Relaxed structures from a DFT study of these cases:
- C on N's site with added H near the interface of Al2O3 on GaN(0001)
- C on N's site near the interface of Al2O3 on GaN(0001)

They can include metastable forms and reference structures, such as a clean host or a free molecule. Learned potentials proposed many of the starting structures, and made any amorphous part.

A periodic cell (Al52CGa75H5N74O79, charge +4), relaxed in r2SCAN:
286
Lattice="11.4785 0 0 -0.4415 11.47 0 -0.3313 -0.3754 23.6772" pbc="T T T"
N 0.79 10.093 0.029
N 8.739 2.455 0.135
N 2.534 4.004 0.077
N 10.942 4.782 0.103
N 7.855 5.493 0.066
N 6.545 0.16 0.248
N 0.343 1.686 0.182
N 4.746 6.261 0.177
N 1.682 7.065 0.238
N 6.964 8.544 0.157
N 3.909 9.37 0.172
N 10.037 7.835 0.285
N 9.153 10.89 0.287
N 5.625 3.216 0.357
Ga 5.15 1.412 0.719
Ga 2.16 2.191 0.691
Ga 7.419 3.749 0.738
Ga 2.539 10.621 0.721
Ga 10.489 3.006 0.751
Ga 4.281 4.498 0.779
Ga 1.212 5.246 0.768
Ga 9.582 6.012 0.787
Ga 6.554 6.749 0.775
Ga 3.478 7.586 0.793
Ga 0.335 8.363 0.805
Ga 5.67 9.813 0.817
Ga 10.966 11.337 0.786
Ga 8.304 0.724 0.857
Ga 8.684 9.085 0.878
N 5.189 1.426 2.718
N 2.117 2.198 2.669
N 10.511 2.97 2.714
N 7.418 3.734 2.741
N 1.23 5.267 2.724
N 9.616 6.022 2.748
N 6.535 6.788 2.744
N 3.448 7.57 2.738
N 0.352 8.34 2.747
N 2.543 10.623 2.7
N 10.959 11.38 2.737
N 8.296 0.692 2.791
N 4.312 4.496 2.752
N 8.728 9.093 2.809
N 5.654 9.853 2.763
Ga 3.421 0.925 3.348
Ga 5.649 3.21 3.34
Ga 2.54 3.97 3.338
Ga 1.679 7.06 3.342
Ga 6.528 0.167 3.377
Ga 0.359 1.696 3.355
Ga 8.756 2.472 3.382
Ga 10.942 4.749 3.361
Ga 7.857 5.516 3.373
Ga 4.767 6.29 3.357
Ga 10.067 7.806 3.377
Ga 6.966 8.57 3.4
Ga 3.873 9.361 3.358
Ga 0.798 10.113 3.387
Ga 9.194 10.88 3.393
N 6.526 0.178 5.328
N 3.427 0.936 5.311
N 0.353 1.704 5.324
N 8.75 2.469 5.34
N 5.652 3.22 5.307
N 2.554 3.983 5.293
N 10.946 4.756 5.317
N 7.856 5.518 5.327
N 4.762 6.29 5.315
N 1.675 7.087 5.286
N 10.065 7.808 5.335
N 6.972 8.588 5.347
N 3.872 9.361 5.317
N 0.784 10.114 5.338
N 9.193 10.882 5.347
Ga 5.189 1.44 5.949
Ga 4.318 4.498 5.922
Ga 1.251 5.318 5.883
Ga 6.533 6.801 5.949
Ga 3.432 7.576 5.937
Ga -0.083 -0.076 5.993
Ga 8.298 0.677 5.963
Ga 2.111 2.207 5.975
Ga 10.514 2.976 5.984
Ga 7.416 3.737 5.956
Ga 9.624 6.029 5.965
Ga 0.343 8.333 5.973
Ga 8.751 9.094 5.969
Ga 5.635 9.863 5.955
Ga 2.542 10.624 5.971
H 0.831 4.189 7.583
N 8.294 0.65 7.916
N 5.182 1.431 7.896
N 2.116 2.187 7.944
N 7.433 3.726 7.905
N 4.359 4.491 7.866
C 1.214 5.163 7.914
N 9.581 6.029 7.918
N 6.537 6.812 7.89
N 3.412 7.547 7.886
N 0.346 8.296 7.928
N 8.768 9.086 7.921
N 5.628 9.862 7.902
N 2.534 10.61 7.917
N -0.067 -0.102 7.951
N 10.512 2.949 7.959
Ga 5.669 3.203 8.512
Ga 4.771 6.289 8.492
Ga 6.986 8.606 8.523
Ga 3.861 9.335 8.54
Ga 6.519 0.174 8.555
Ga 3.435 0.897 8.595
Ga 8.741 2.421 8.555
Ga 2.676 3.929 8.616
Ga 7.822 5.522 8.572
Ga 1.662 7.028 8.574
Ga 10.065 7.787 8.598
Ga 0.793 10.065 8.621
Ga 9.205 10.867 8.585
Ga 0.358 1.654 8.657
Ga 10.787 4.755 8.693
N 5.646 3.239 10.424
N 4.783 6.307 10.403
N 6.988 8.659 10.445
N 6.492 0.232 10.495
N 3.407 0.904 10.535
N 8.747 2.426 10.488
N 2.631 3.946 10.545
N 7.813 5.527 10.521
N 1.693 7.002 10.54
N 10.068 7.741 10.54
N 3.85 9.352 10.467
N 9.222 10.875 10.529
N 0.357 1.621 10.637
N 10.853 4.727 10.614
N 0.8 9.997 10.573
Ga 1.228 5.195 11.022
Ga 7.403 3.713 11.061
Ga 4.401 4.549 11.1
Ga 6.504 6.863 11.091
Ga 3.479 7.57 11.097
Ga 8.77 9.101 11.116
Ga 5.622 9.906 11.074
Ga 8.277 0.65 11.179
Ga 5.152 1.507 11.172
Ga 2.134 2.184 11.247
Ga 10.478 2.9 11.188
Ga 2.533 10.588 11.217
Ga 9.523 6.029 11.323
Ga 0.337 8.221 11.271
Ga -0.506 11.256 11.324
H 8.294 0.546 12.721
O 1.122 5.027 12.843
O 6.581 7.402 12.833
O 4.803 1.94 12.923
O 7.334 3.355 12.864
O 4.828 4.796 12.904
O 3.878 7.493 12.883
O 9.074 8.951 12.927
O 5.31 10.001 12.87
O 1.829 2.443 13.061
O 10.401 2.994 13.095
O 9.026 6.133 13.14
O -0.255 10.705 13.101
O 2.54 10.818 13.072
O 0.232 7.842 13.15
Al 5.615 3.308 13.739
Al 8.13 7.672 13.693
Al 0.509 3.602 13.812
Al 5.284 8.392 13.82
Al 8.731 2.909 13.899
Al 4.04 6.056 13.926
Al 0.857 6.382 13.949
Al 4.137 10.906 13.943
Al 10.568 9.187 14.098
Al 1.129 11.126 14.318
Al 2.832 2.393 14.547
O 8.659 1.314 14.71
O -0.275 5.228 14.825
O 2.442 6.195 14.766
O 4.113 3.618 14.944
Al 9.36 5.746 14.917
O 6.958 8.639 14.854
O 5.552 0.475 14.982
O 4.234 9.43 14.97
O 5.087 6.868 15.058
O 9.669 7.632 15.098
O 3.067 0.708 15.171
O 0.421 0.769 15.206
O 6.674 2.979 15.202
O 8.996 4.024 15.187
O 0.703 9.604 15.229
O 9.437 10.242 15.221
Al 10.143 0.496 15.374
O 1.357 3.14 15.371
Al 7.036 1.174 15.579
O 7.553 5.972 15.601
Al 7.952 9.651 15.951
Al 6.505 7.327 16.126
Al 7.474 4.247 16.246
Al 4.52 0.83 16.467
Al 2.423 6.51 16.51
Al 0.591 1.993 16.633
Al -0.149 5.087 16.636
O 7.264 11.118 16.561
Al 4.326 3.981 16.672
Al 4.068 9.17 16.661
O 10.293 1.479 16.832
O 0.737 6.542 16.873
O 2.593 8.227 16.865
Al 0.966 9.085 16.894
O 9.734 5.835 16.965
Al 9.622 7.622 17.021
O 7.968 8.272 17.079
O 6.136 1.455 17.189
O 3.781 2.367 17.167
O 5.91 4.594 17.252
O 5.329 8.072 17.347
O 3.207 5.204 17.408
O 10.755 8.919 17.449
O 0.006 3.582 17.523
O 3.969 10.769 17.457
O 8.47 3.845 17.769
Al 9.516 2.474 18.037
Al 7.128 0.383 18.074
O 1.519 1.397 18.113
O 1.549 9.865 18.482
Al 9.044 5.381 18.697
O 8.454 1.217 18.787
Al 3.122 2.265 18.782
Al 5.886 4.708 19.04
O 9.682 7.222 19.016
Al 5.065 7.702 19.059
Al 10.251 9.319 19.126
Al 1.511 -0.032 19.228
O 5.89 10.819 19.256
O -0.648 11.039 19.329
Al 0.283 3.484 19.396
O 2.12 3.662 19.356
Al 2.919 5.319 19.351
O 4.647 6.027 19.397
O 3.741 8.826 19.445
O 8.663 10.146 19.372
Al 4.076 10.671 19.351
O 10.547 2.204 19.496
O 4.814 3.316 19.481
O 10.667 4.955 19.498
O 1.656 6.638 19.451
O 3.387 0.649 19.607
Al 1.934 8.445 19.647
Al 9.834 0.515 19.689
O 7.486 5.216 19.692
Al -0.209 6.676 19.828
O 6.49 8.108 19.943
Al 7.091 9.709 19.875
O 0.102 8.515 20.086
O 1.59 -0.259 21.148
Al 5.196 2.966 21.186
O 0.536 3.614 21.321
O 3.043 5.137 21.28
O 3.981 10.637 21.32
O 9.277 0.644 21.424
O 6.633 2.069 21.471
O 2.031 8.653 21.471
O 3.514 2.333 21.602
O 8.915 3.842 21.578
O 5.762 4.699 21.582
Al 7.562 5.112 21.623
O 10.776 6.324 21.571
Al 3.194 0.477 21.661
O 7.995 6.892 21.737
O 10.007 9.265 21.744
Al 0.469 9.597 21.75
O 7.219 9.759 21.652
Al 2.245 3.65 21.849
O 4.825 7.624 21.753
Al 8.305 2.129 21.919
Al 10.584 4.517 21.876
Al 6.62 8.063 21.875
Al 4.466 5.882 21.981
Al 3.664 9.005 21.979
Al 9.608 7.525 22.129
Al 8.747 10.479 22.138
H -0.004 1.289 22.837
H 6.233 -0.23 22.902
H 1.346 6.723 22.894
N 3.101 0.517 23.654

A periodic cell (Al52CGa75H5N74O79, charge +2), relaxed in r2SCAN:
286
Lattice="11.4785 0 0 -0.4415 11.47 0 -0.3313 -0.3754 23.6772" pbc="T T T"
N 7.872 5.491 0.043
N 0.797 10.083 0.035
N 8.748 2.45 0.12
N 2.537 3.994 0.058
N 10.963 4.775 0.129
N 6.548 0.166 0.235
N 0.339 1.677 0.185
N 4.757 6.26 0.171
N 1.692 7.057 0.245
N 6.969 8.548 0.156
N 3.912 9.362 0.184
N 10.052 7.828 0.292
N 9.159 10.883 0.289
Ga 5.167 1.473 0.667
Ga 2.161 2.183 0.682
Ga 7.367 3.733 0.68
Ga 4.322 4.462 0.737
Ga 2.549 10.621 0.735
Ga 10.483 2.997 0.771
Ga 1.238 5.236 0.788
Ga 9.585 6 0.803
Ga 6.565 6.744 0.774
Ga 3.489 7.57 0.811
Ga 0.349 8.352 0.828
Ga 5.675 9.823 0.828
Ga 10.971 11.329 0.8
Ga 8.306 0.725 0.859
Ga 8.691 9.077 0.89
N 5.193 1.436 2.662
N 2.117 2.185 2.653
N 10.507 2.96 2.721
N 7.407 3.723 2.68
N 4.325 4.484 2.697
N 1.241 5.254 2.734
N 6.54 6.782 2.735
N 3.449 7.559 2.747
N 2.546 10.614 2.703
N 10.958 11.366 2.746
N 8.295 0.685 2.79
N 9.619 6.012 2.752
N 0.36 8.325 2.764
N 8.733 9.084 2.817
N 5.656 9.851 2.768
Ga 3.438 0.926 3.328
Ga 0.361 1.69 3.349
Ga 5.65 3.209 3.322
Ga 2.57 3.956 3.312
Ga 4.77 6.269 3.346
Ga 6.514 0.18 3.367
Ga 8.734 2.477 3.373
Ga 10.945 4.74 3.362
Ga 7.849 5.495 3.358
Ga 1.685 7.044 3.371
Ga 10.07 7.795 3.391
Ga 6.964 8.562 3.403
Ga 3.875 9.351 3.364
Ga 0.803 10.104 3.396
Ga 9.185 10.877 3.402
N 6.523 0.177 5.331
N 3.43 0.921 5.295
N 0.351 1.685 5.316
N 8.743 2.461 5.346
N 5.654 3.217 5.29
N 2.585 3.938 5.268
N 10.951 4.734 5.316
N 7.856 5.511 5.317
N 4.764 6.287 5.307
N 1.678 7.031 5.32
N 3.871 9.348 5.322
N 0.79 10.095 5.347
N 10.076 7.795 5.352
N 6.975 8.581 5.354
N 9.186 10.873 5.366
Ga 5.183 1.446 5.93
Ga 7.406 3.737 5.942
Ga 4.332 4.497 5.906
Ga 1.281 5.203 5.857
Ga 6.533 6.789 5.944
Ga 3.435 7.56 5.948
Ga 5.636 9.857 5.944
Ga -0.078 -0.092 5.98
Ga 8.291 0.673 5.962
Ga 2.111 2.182 5.953
Ga 10.52 2.961 5.968
Ga 9.62 6.007 5.963
Ga 0.362 8.31 5.987
Ga 8.754 9.074 5.97
Ga 2.551 10.619 5.967
H 0.484 6.019 7.422
N 5.157 1.46 7.891
N 2.083 2.21 7.923
N 10.492 2.932 7.944
N 7.391 3.75 7.91
N 4.306 4.522 7.857
N 9.589 6.01 7.929
N 6.53 6.821 7.897
N 3.45 7.606 7.907
N 8.768 9.076 7.939
N 5.634 9.881 7.904
N 2.531 10.637 7.926
N -0.074 -0.092 7.953
N 8.281 0.661 7.975
C 1.143 5.33 7.96
N 0.357 8.327 7.959
Ga 6.459 0.193 8.502
Ga 8.721 2.485 8.488
Ga 5.608 3.244 8.495
Ga 2.55 4.005 8.487
Ga 4.762 6.309 8.488
Ga 6.973 8.614 8.513
Ga 3.868 9.381 8.538
Ga 9.218 10.848 8.537
Ga 3.402 0.941 8.569
Ga 0.34 1.674 8.615
Ga 10.849 4.706 8.643
Ga 7.827 5.547 8.554
Ga 10.078 7.773 8.594
Ga 0.791 10.091 8.612
Ga 1.734 7.119 8.65
N 5.601 3.262 10.431
N 4.77 6.331 10.422
N 6.458 0.257 10.524
N 3.383 0.934 10.531
N 8.733 2.487 10.498
N 2.574 3.998 10.464
N 7.803 5.549 10.528
N 6.979 8.679 10.452
N 3.853 9.396 10.486
N 0.328 1.639 10.622
N 10.841 4.746 10.607
N 1.704 7.066 10.621
N 10.064 7.756 10.557
N 0.785 10.033 10.588
N 9.209 10.893 10.579
Ga 8.267 0.685 10.714
Ga 7.349 3.755 11.028
Ga 1.208 5.241 10.991
Ga 4.342 4.573 11.067
Ga 6.497 6.88 11.081
Ga 3.495 7.61 11.108
Ga 8.758 9.084 11.108
Ga 5.619 9.911 11.081
Ga 5.104 1.544 11.169
Ga 2.109 2.237 11.167
Ga 10.491 2.938 11.162
Ga 2.528 10.62 11.203
Ga -0.046 -0.18 11.326
Ga 9.52 6.027 11.304
Ga 0.33 8.253 11.276
O 7.291 3.348 12.846
O 1.109 5.039 12.827
O 6.592 7.403 12.845
O 4.744 4.756 12.935
O 3.912 7.547 12.898
O 9.057 8.977 12.938
O 5.37 10.051 12.901
O 4.778 1.906 12.963
O 1.848 2.457 13.006
O 10.397 3.013 13.093
O -0.279 10.726 13.129
O 2.543 10.804 13.087
O 9.025 6.116 13.165
O 0.206 7.848 13.174
H 8.496 0.505 13.687
Al 8.143 7.67 13.691
Al 8.721 3.021 13.841
Al 5.594 3.282 13.757
Al 0.544 3.606 13.787
Al 5.314 8.414 13.825
Al 4.05 6.099 13.905
Al 0.854 6.381 13.941
Al 4.136 10.908 13.956
Al 10.574 9.161 14.093
Al 1.151 11.085 14.329
O 8.697 1.168 14.366
Al 2.882 2.355 14.468
O 2.453 6.185 14.744
O -0.262 5.233 14.843
O 6.964 8.644 14.87
O 5.493 0.477 15.043
O 4.199 3.483 15.033
Al 9.366 5.75 14.954
O 4.261 9.434 14.978
O 5.095 6.867 15.066
O 9.63 7.641 15.109
O 3.055 0.702 15.195
O 0.481 0.75 15.215
O 6.794 2.899 15.2
O 8.992 4.017 15.198
O 0.685 9.57 15.234
O 9.418 10.251 15.21
Al 10.255 0.458 15.345
O 1.416 3.124 15.313
Al 6.911 1.17 15.684
O 7.53 5.942 15.672
Al 7.947 9.66 15.972
Al 6.497 7.324 16.142
Al 7.467 4.228 16.312
Al 2.451 6.511 16.487
O 7.286 11.191 16.518
Al 4.413 0.832 16.55
O 10.202 1.629 16.619
Al 0.645 2.023 16.603
Al -0.121 5.134 16.658
Al 4.08 9.163 16.669
Al 4.299 3.929 16.758
O 0.747 6.627 16.826
O 2.621 8.218 16.829
O 9.743 5.841 16.945
Al 0.952 8.991 16.893
Al 9.595 7.624 17.057
O 7.949 8.294 17.098
O 6.088 1.435 17.266
O 5.908 4.478 17.349
O 3.759 2.353 17.356
O 3.193 5.203 17.398
O 5.335 8.061 17.359
O 10.724 8.926 17.441
O 0.081 3.602 17.478
O 3.966 10.743 17.473
O 8.504 3.843 17.776
O 1.396 1.315 18.041
Al 9.538 2.467 18
Al 7.132 0.376 18.114
O 1.532 9.81 18.461
O 8.51 1.184 18.726
Al 9.068 5.37 18.713
O 9.68 7.21 18.999
Al 3.418 2.343 19.107
Al 5.069 7.672 19.075
Al 10.259 9.313 19.138
Al 1.518 -0.039 19.161
Al 5.915 4.645 19.192
O 5.9 10.777 19.248
O 8.659 10.13 19.33
O -0.644 11.013 19.332
O 10.571 2.2 19.434
Al 0.335 3.464 19.361
O 2.171 3.653 19.368
O 10.73 4.964 19.406
Al 2.92 5.326 19.378
O 4.65 5.993 19.387
O 1.66 6.633 19.436
O 3.738 8.799 19.427
Al 4.078 10.635 19.373
O 3.374 0.587 19.571
Al 9.865 0.511 19.687
O 4.892 3.26 19.693
O 7.543 5.214 19.705
Al 1.932 8.438 19.656
Al -0.203 6.662 19.829
O 6.5 8.082 19.941
Al 7.11 9.675 19.875
O 0.1 8.485 20.082
O 1.579 -0.293 21.125
O 6.75 2.059 21.348
O 0.532 3.616 21.29
O 3.052 5.14 21.293
O 3.972 10.615 21.314
O 9.332 0.633 21.411
O 3.413 2.279 21.488
O 5.817 4.776 21.543
O 2.033 8.637 21.473
Al 5.281 2.939 21.589
O 8.969 3.85 21.576
O 10.77 6.298 21.554
O 7.24 9.757 21.64
Al 3.153 0.442 21.672
Al 7.611 5.132 21.664
O 8.023 6.918 21.73
O 4.829 7.635 21.736
O 10.018 9.261 21.731
Al 2.236 3.64 21.844
Al 0.473 9.591 21.767
Al 8.358 2.129 21.915
Al 10.612 4.503 21.931
Al 6.632 8.064 21.898
Al 4.483 5.891 21.994
Al 3.661 8.995 22.008
Al 9.63 7.522 22.146
Al 8.763 10.478 22.149
H -0.022 1.275 22.841
H 6.26 -0.239 22.891
H 1.359 6.714 22.902
N 3.1 0.508 23.637
N 5.271 2.856 23.643

A periodic cell (Al52CGa75H5N74O79), relaxed in r2SCAN:
286
Lattice="11.4785 0 0 -0.4415 11.47 0 -0.3313 -0.3754 23.6772" pbc="T T T"
N 7.853 5.499 0.032
N 0.791 10.09 0.031
N 8.732 2.456 0.101
N 2.522 4.005 0.077
N 10.947 4.787 0.116
N 6.959 8.555 0.149
N 6.535 0.172 0.228
N 0.333 1.686 0.177
N 4.744 6.265 0.162
N 1.68 7.064 0.244
N 3.902 9.366 0.187
N 10.04 7.836 0.284
N 9.151 10.889 0.282
Ga 5.156 1.485 0.67
Ga 2.154 2.192 0.693
Ga 7.35 3.739 0.669
Ga 4.31 4.469 0.745
Ga 2.541 10.627 0.741
Ga 8.295 0.732 0.847
Ga 10.469 3.005 0.752
Ga 1.219 5.244 0.792
Ga 9.567 6.008 0.791
Ga 6.549 6.751 0.77
Ga 3.479 7.573 0.812
Ga 0.337 8.36 0.824
Ga 5.665 9.829 0.826
Ga 10.963 11.338 0.793
Ga 8.679 9.084 0.883
N 5.182 1.443 2.66
N 2.108 2.196 2.66
N 10.495 2.964 2.702
N 7.391 3.73 2.67
N 4.306 4.491 2.705
N 1.22 5.263 2.733
N 9.599 6.022 2.737
N 6.52 6.788 2.73
N 3.434 7.563 2.748
N 2.537 10.622 2.705
N 10.95 11.375 2.735
N 8.283 0.691 2.773
N 0.347 8.335 2.757
N 8.717 9.092 2.805
N 5.644 9.855 2.762
Ga 3.429 0.935 3.339
Ga 5.636 3.216 3.33
Ga 2.547 3.97 3.34
Ga 10.922 4.746 3.348
Ga 6.504 0.186 3.365
Ga 0.351 1.698 3.351
Ga 8.722 2.484 3.363
Ga 7.831 5.501 3.356
Ga 4.753 6.272 3.361
Ga 1.667 7.051 3.377
Ga 10.055 7.805 3.384
Ga 6.951 8.568 3.405
Ga 3.865 9.356 3.37
Ga 0.792 10.114 3.4
Ga 9.176 10.885 3.394
N 6.516 0.178 5.315
N 3.424 0.932 5.3
N 0.346 1.693 5.311
N 8.734 2.465 5.32
N 5.639 3.222 5.292
N 2.533 3.971 5.29
N 10.893 4.736 5.29
N 7.836 5.518 5.309
N 4.744 6.286 5.319
N 1.651 7.043 5.318
N 10.06 7.808 5.336
N 6.962 8.584 5.347
N 3.862 9.352 5.323
N 0.782 10.106 5.344
N 9.183 10.88 5.343
Ga 5.186 1.444 5.949
Ga 7.404 3.736 5.947
Ga 4.303 4.488 5.929
Ga 1.167 5.236 5.895
Ga 11.389 -0.083 5.989
Ga 8.287 0.679 5.959
Ga 2.105 2.198 5.973
Ga 10.502 2.958 5.968
Ga 9.598 6.026 5.955
Ga 6.518 6.792 5.952
Ga 3.415 7.567 5.956
Ga 0.344 8.32 5.987
Ga 8.742 9.091 5.972
Ga 5.631 9.867 5.958
Ga 2.544 10.627 5.975
H 2.275 5.635 7.56
N -0.078 -0.08 7.946
N 8.305 0.676 7.912
N 5.188 1.446 7.897
N 2.115 2.15 7.936
N 10.537 2.967 7.933
N 7.431 3.74 7.897
N 4.325 4.491 7.881
C 1.307 5.278 7.935
N 9.616 6.029 7.909
N 6.539 6.81 7.898
N 3.421 7.584 7.917
N 0.331 8.361 7.945
N 8.762 9.094 7.922
N 5.642 9.885 7.906
N 2.542 10.618 7.925
Ga 8.755 2.459 8.537
Ga 5.657 3.23 8.504
Ga 4.766 6.293 8.499
Ga 6.98 8.614 8.515
Ga 3.879 9.365 8.544
Ga 6.527 0.204 8.555
Ga 3.444 0.908 8.59
Ga 0.357 1.674 8.63
Ga 2.598 3.887 8.606
Ga 10.928 4.768 8.561
Ga 7.851 5.529 8.555
Ga 10.064 7.799 8.586
Ga 0.79 10.115 8.618
Ga 9.197 10.882 8.577
Ga 1.642 7.154 8.66
N 5.653 3.255 10.431
N 4.79 6.321 10.422
N 6.999 8.667 10.448
N 6.506 0.252 10.502
N 3.417 0.922 10.547
N 8.759 2.459 10.475
N 10.901 4.754 10.539
N 7.831 5.536 10.518
N 10.082 7.761 10.543
N 3.869 9.38 10.487
N 9.228 10.89 10.524
N 0.362 1.643 10.631
N 2.63 3.956 10.557
N 1.708 7.057 10.62
N 0.811 10.032 10.585
Ga 1.25 5.22 11.001
Ga 10.493 2.94 11.136
Ga 7.411 3.722 11.052
Ga 4.403 4.555 11.085
Ga 6.525 6.87 11.072
Ga 3.511 7.597 11.106
Ga 8.781 9.115 11.094
Ga 5.649 9.927 11.062
Ga 8.297 0.677 11.175
Ga 5.167 1.523 11.168
Ga 2.141 2.199 11.237
Ga 2.552 10.614 11.216
Ga 9.552 6.024 11.27
Ga 0.339 8.259 11.285
Ga -0.503 11.281 11.302
H 8.335 0.628 12.709
O 1.101 5.034 12.836
O 6.6 7.387 12.837
O 4.816 1.937 12.939
O 7.329 3.375 12.876
O 4.792 4.785 12.926
O 3.9 7.513 12.903
O 9.085 8.973 12.925
O 5.356 9.998 12.88
O 1.834 2.449 13.071
O 10.399 3.013 13.076
O 9.049 6.136 13.132
O -0.24 10.719 13.098
O 2.569 10.845 13.102
O 0.226 7.869 13.186
Al 5.612 3.311 13.745
Al 8.157 7.678 13.665
Al 0.506 3.6 13.796
Al 5.313 8.383 13.812
Al 8.736 2.905 13.883
Al 4.038 6.068 13.928
Al 0.842 6.383 13.939
Al 4.185 10.891 13.934
Al 10.576 9.216 14.079
Al 1.139 11.16 14.313
Al 2.828 2.418 14.56
O 8.651 1.336 14.754
O -0.288 5.239 14.827
O 2.432 6.202 14.761
Al 9.343 5.737 14.914
O 6.973 8.623 14.857
O 5.527 0.477 15.015
O 4.116 3.607 14.998
O 4.264 9.422 14.974
O 5.092 6.858 15.072
O 9.648 7.628 15.105
O 0.41 0.803 15.172
O 3.028 0.762 15.24
O 6.648 2.984 15.231
O 8.981 4.017 15.186
O 0.716 9.649 15.241
O 9.444 10.25 15.224
Al 10.14 0.507 15.372
O 1.345 3.168 15.378
Al 7.019 1.18 15.593
O 7.535 5.944 15.654
Al 7.961 9.645 15.949
Al 6.508 7.32 16.132
Al 7.464 4.225 16.291
Al 4.492 0.846 16.503
Al 2.422 6.497 16.51
Al 0.615 1.977 16.642
Al -0.157 5.06 16.631
O 7.25 11.099 16.56
Al 4.348 3.971 16.728
Al 4.073 9.162 16.662
O 2.585 8.224 16.844
O 10.319 1.434 16.853
O 0.749 6.489 16.907
Al 0.981 9.118 16.894
O 9.733 5.827 16.963
Al 9.624 7.612 17.021
O 7.973 8.274 17.088
O 6.141 1.446 17.21
O 3.81 2.378 17.281
O 5.924 4.532 17.371
O 3.232 5.221 17.416
O 5.33 8.061 17.352
O 10.772 8.904 17.436
O -0.03 3.552 17.516
O 3.973 10.757 17.46
O 8.501 3.823 17.776
Al 9.558 2.464 18.033
Al 7.141 0.374 18.082
O 1.503 1.398 18.121
O 1.557 9.865 18.479
Al 9.058 5.365 18.697
O 8.486 1.196 18.765
Al 3.293 2.327 18.97
O 9.696 7.229 19.005
Al 5.069 7.682 19.066
Al 10.264 9.305 19.118
Al 1.525 -0.015 19.211
Al 5.889 4.644 19.201
O 2.126 3.684 19.345
O 8.673 10.126 19.349
O 5.9 10.8 19.253
O -0.636 11.022 19.31
Al 0.303 3.472 19.391
Al 2.924 5.325 19.373
O 4.644 6.017 19.425
O 3.743 8.817 19.424
Al 4.085 10.658 19.359
O 10.558 2.198 19.511
O 10.701 4.963 19.457
O 1.672 6.648 19.461
O 3.391 0.61 19.599
Al 9.855 0.503 19.679
O 4.8 3.278 19.668
O 7.532 5.215 19.704
Al 1.94 8.451 19.652
Al -0.197 6.671 19.817
O 6.496 8.097 19.938
Al 7.106 9.691 19.866
O 0.112 8.508 20.079
O 1.575 -0.275 21.137
O 6.723 2.086 21.334
O 0.532 3.626 21.312
O 3.039 5.138 21.301
O 3.974 10.626 21.324
O 9.315 0.63 21.411
O 3.397 2.289 21.548
O 5.8 4.773 21.525
O 2.036 8.655 21.472
Al 5.233 2.941 21.551
O 8.955 3.858 21.576
Al 7.596 5.134 21.648
O 10.782 6.324 21.558
O 7.234 9.761 21.636
Al 3.161 0.461 21.675
O 8.017 6.923 21.724
O 4.825 7.646 21.741
O 10.019 9.267 21.734
Al 0.471 9.595 21.762
Al 8.338 2.133 21.891
Al 2.229 3.646 21.867
Al 10.601 4.523 21.91
Al 6.626 8.071 21.888
Al 4.473 5.899 21.977
Al 3.661 9.007 22.011
Al 9.624 7.53 22.137
Al 8.757 10.48 22.142
H -0.018 1.284 22.833
H 6.239 -0.233 22.884
H 1.347 6.716 22.901
N 3.09 0.511 23.647
N 5.256 2.865 23.643
